| compound | symmetry | case | theory | result |
|---|---|---|---|---|
| ordered Cd$_{0.2}$Zn$_{0.8}$S | I-4 | temperature: 300 | Boltzmann equation in r2SCAN | orientation-averaged phonon thermal conductivity at room temperature from r²SCAN Boltzmann transport calculations 14.13 W/(m K); lattice thermal conductivity along the least conductive direction at room temperature (r2SCAN) 13.41 W/(m K); ratio of the largest to the smallest principal lattice thermal conductivity at room temperature calculated with r2SCAN 1.08; mean relative phonon linewidth at room temperature (r2SCAN) 1.5 %; relative coherence contribution to the lattice thermal conductivity at room temperature (BTE, r2SCAN) 1.04 % |
| ZrSnSe$_{4}$ | P-3m1 | temperature: 300 | Boltzmann equation in r2SCAN+rVV10 | orientation-averaged phonon thermal conductivity at room temperature from r²SCAN Boltzmann transport calculations 7.04 W/(m K); smallest principal value of the lattice thermal conductivity tensor at room temperature from r²SCAN with van der Waals interactions 1.32 W/(m K); r2SCAN Boltzmann-transport lattice thermal conductivity anisotropy (highest/lowest direction) at room temperature 7.51; mode-averaged phonon linewidth normalized by frequency at room temperature in r2SCAN with van der Waals corrections 1.7 %; relative coherence contribution to the lattice thermal conductivity at room temperature (BTE, r2SCAN) 2.00 % |
| CdI2-type YbI$_{2}$ | P-3m1 | temperature: 300 | Boltzmann equation in r2SCAN+rVV10 | orientation-averaged phonon thermal conductivity at room temperature from r²SCAN Boltzmann transport calculations 1.87 W/(m K); lattice thermal conductivity along the least conductive direction at room temperature (r2SCAN) 0.60 W/(m K); ratio of the largest to the smallest principal lattice thermal conductivity at room temperature calculated with r2SCAN 4.15; mean relative phonon linewidth at room temperature (r2SCAN) 2.1 %; relative coherence contribution to the lattice thermal conductivity at room temperature (BTE, r2SCAN) 1.47 % |
| SrAl2SiO3N2 | P212121 | - | Boltzmann equation in r2SCAN | orientation-averaged phonon thermal conductivity at room temperature from r²SCAN Boltzmann transport calculations 2.81 W/(m K); κ$_{lat}$ along the lowest-conductivity axis (T = 300 K, BTE, r²SCAN) 2.21 W/(m K); r2SCAN Boltzmann-transport lattice thermal conductivity anisotropy (highest/lowest direction) at room temperature 1.43; r2SCAN Boltzmann-equation mean phonon linewidth relative to frequency at room temperature 1.82 %; relative coherence contribution to the lattice thermal conductivity at room temperature (BTE, r2SCAN) 23.80 % |